First-principles data

crystal & system & method & remark & E$_{a}$ from the adsorbed reactant [eV] \\
\hline
the reaction SiH2CH3* → SiHCH3* + H* on Mo(110) & - & optB88-vdW//rev-vdW-DF2 & the same calculation in rev-vdW-DF2 missed its lab check & 0.08 \\
the reaction CH3CH2CH* → CH3CH2C* + H* on Ru(0001) & - & rev-vdW-DF2 & this method missed its lab check & 0.01 \\
the reaction cyclo[C(CHCH2)CHCHCHCH]* → cyclo[C(CHCH)CHCHCHCH]* + H* on Rh(111) & - & rev-vdW-DF2 & this method missed its lab check & 0.54 \\
reaction Ni(acac)2* → Ni(CH3C(O)CC(CH3)O)(acac)* + H* on Al/Ni-terminated NiAl(110) precovered with 12.2 Al per nm² & 1.64 nm² cell, acac: acetylacetonate & rev-vdW-DF2 & this method missed its lab check on clean surfaces' barriers; an adsorbed state may be short-lived & 1.31 \\
the reaction CH2C(C)OH* → CHC(C)OH* + H* on Ir(211) & - & rev-vdW-DF2 & this method missed its lab check & 0.05 \\